First-principles data

BEEF-vdW on rescaled rev-vdW-DF2 geometries predicts that subsurface interstitial P under the Sc-terminated ScSi(010) surface (axes c < a < b, 1.7 P atoms/nm², most stable site 2.15 to 4.3 Å deep) (remark: the same calculation in rev-vdW-DF2 missed its lab check on pure metals) has a P absorption energy E_abs referenced to gas-phase PH₃ − 3/2 H₂ (negative values are exothermic) of 1.18 eV and a relative energy vs. surface P of 3.06 eV. BEEF-vdW on rescaled rev-vdW-DF2 geometries gives an interstitial F atom just below the stepped (211) surface of rhodium (F in its lowest-energy position at 2.15–4.3 Å depth, 1.4 atoms nm⁻²) (remark: the same calculation in rev-vdW-DF2 missed its lab check on pure metals; metastable, as a structure with a displaced host atom lies lower) a F absorption energy relative to gas-phase HF − ½ H₂ (negative = exothermic) of 4.82 eV and a relative energy vs. surface F of 5.28 eV. RPBE on rescaled rev-vdW-DF2 geometries predicts that interstitial H beneath the mixed Si/Ti-terminated (131) surface of C54 TiSi₂ (axis order a < b < c, 1.4 H·nm⁻², most stable site in the 2.15–4.3 Å subsurface region) (remark: the same calculation in rev-vdW-DF2 missed its lab check on pure metals) has a hydrogen absorption energy E_abs referenced to gas-phase 1/2 H₂ (negative values are exothermic) of 0.58 eV and a relative energy vs. surface H of 0.71 eV. r2SCAN+rVV10 on rescaled rev-vdW-DF2 geometries gives subsurface interstitial Cl under the Si/Ti-terminated Ti5Si3(0001) surface (2.1 Cl atoms/nm², most stable site 2.15 to 4.3 Å deep) (remark: the same calculation in rev-vdW-DF2 missed its lab check on pure metals; the slab may have a lower magnetic state) a Cl absorption energy relative to gas-phase HCl − ½ H₂ (negative = exothermic) of -0.89 eV and a relative energy vs. surface Cl of 2.04 eV.